First-principles data

According to PET-OMat-S (machine-learned potential), a neutral Cd vacancy defect (site 2 of 4) in ordered Cd₀.₈₇₅Zn₀.₁₂₅S (Imm2, #44) (pure-element reservoirs, 32-atom supercell) has a ΔE_f of 2.4 eV.
At the r2SCAN meta-GGA level, a neutral Hf vacancy defect (site 2 of 3) in Hf₂SnGeO₈ (Pmmm, #47) (pure-element reservoirs, 24-atom supercell) shows a ΔE_f of 18.1 eV.
At the revTPSS level, a neutral Po vacancy defect (site 2 of 2) in Cs₃PoSe (P-6, #174) (pure-element reservoirs, 30-atom supercell) (remark: doubtful: it includes the strain energy of another functional's geometry) shows a ΔE_f of 2.6 eV.
At the DFT (PBEsol) level, a neutral Ti antisite on the In site in Ti₃In (Pm-3m, #221) (indium-rich, 32 atoms/cell) shows a ΔE_f of 1.1 eV.
According to r2SCAN meta-GGA, neutral H at an interstitial site in Sr₂AgSn₅ (I4mm, #107) (pure-element reservoirs, 32-atom supercell) has a ΔE_f of 0.1 eV.
According to PET-OMat-S (machine-learned potential), a neutral Zn vacancy defect (next to 4 Se) in CdZn₄SSe₄ (I-4m2, #119) (pure-element reservoirs, 30-atom supercell) has a ΔE_f of 3.1 eV.
According to DFT-LDA, the neutral N self-interstitial in Sc₄InGaN₂ (P-6m2, #187) (pure-element reservoirs, 32-atom supercell) (remark: doubtful: it includes the strain energy of another functional's geometry) has a ΔE_f of -1.7 eV.
At the MACE-MPA-0 (machine-learned potential) level, a neutral In vacancy defect (site 3 of 7) in ordered In₀.₈₇₅Al₀.₁₂₅N (P3m1, #156) (pure-element reservoirs, 48-atom supercell) shows a ΔE_f of 5.2 eV.